First-principles data

| formula | symmetry | theory | result |
|---|---|---|---|
| monoclinic Sr3Ga2As4 | C2/m | r2SCAN+rVV10 | volume 26.4 Å³/atom |
| monoclinic Pt8Cu2Sn | C2/m | r2SCAN meta-GGA | formation energy -0.18 eV/atom |
| trigonal TiMo3Fe8 | P3m1 | r2SCAN meta-GGA | field gradient Vzz (Ti) 0.39 ×10²¹ V/m²; field gradient's asymmetry (Ti) 0.00; quadrupole coupling size (Ti) 2.32 MHz; highest NQR line (Ti) 0.497 MHz |
| rhombohedral CeY3(BO3)4 | R32 | r2SCAN+U | volume 12.6 Å³/atom |
| Ba4YPt3O12 | C2/m | r2SCAN meta-GGA | nearest neighbours (Pt–O) 1.97 Å; nearest neighbours (Y–O) 2.20 Å; nearest neighbours (Ba–O) 2.75 Å |
| monoclinic Ba2MnNbO6 | C2/c | r2SCAN+U | calculated band gap 1.22 eV |
| orthorhombic Y2FeC4 | Ibam | r2SCAN meta-GGA | net magnetic moment 0.00 μB/atom |
| monoclinic Ba2Sr3Ca2 | C2/m | r2SCAN meta-GGA | formation energy 0.00 eV/atom |
| Cs2ThUS6 | Fm-3m | r2SCAN+SOC | valence split off energy 0.045 eV; valence spin splitting 0.00 meV; valence spin splitting coefficient α 0.00 eV Å; conduction spin splitting 0.00 meV; conduction spin splitting coefficient α 0.00 eV Å |
| orthorhombic KLiUTe3 | Cmcm | r2SCAN+rVV10 | net magnetic moment 0.00 μB/atom |
| Fr2MoOF5 | I4mm | r2SCAN+U | hole mass (along c) 43 m_e |
| V3Pd4 | P6/mmm | r2SCAN meta-GGA | calculated band gap 0.00 eV |
| YRhInGa4 | P4/mmm | r2SCAN meta-GGA | interband ε2 (3 eV) 20; interband ε2 (5 eV) 8.3 |
| monoclinic Ba2PtSn | P21/m | r2SCAN meta-GGA | formation energy -0.82 eV/atom |
| Co3Ni12Ir | P4/mmm | r2SCAN meta-GGA | resistivity times mean free path along worst axis 9.14 ×10⁻¹⁶ Ω m²; spin polarisation of current 49 % |
| rhombohedral Sc4NiIr2 | R-3m | r2SCAN meta-GGA | colour CIELAB (L*) 74; colour CIELAB (a*) 5; colour CIELAB (b*) 9; colour CIELAB (C*) 11 |